First-principles data

Within Boltzmann equation in r2SCAN+U, cubic BeCoCr4O8 in F-43m (temperature: 300) (remark: without scattering by spins) is found to have an average κ_lat (r2SCAN+U, 300 K) of 21.2 W/m-K, a smallest principal value of the lattice thermal conductivity tensor at 300 K from the Boltzmann transport equation with r²SCAN+U of 21.21 W/m-K and a lattice thermal conductivity anisotropy κ_max/κ_min at 300 K (r2SCAN+U, BTE) of 1.00. rhombohedral NiMn(BO3)2 in R-3 (temperature: 300) was studied in Boltzmann equation in r2SCAN+U (remark: without scattering by spins), where its average κ_lat (r2SCAN+U, 300 K) equals 23.9 W/m-K, its smallest principal value of the lattice thermal conductivity tensor at 300 K from the Boltzmann transport equation with r²SCAN+U equals 18.76 W/m-K and its lattice thermal conductivity anisotropy κ_max/κ_min at 300 K (r2SCAN+U, BTE) equals 1.41.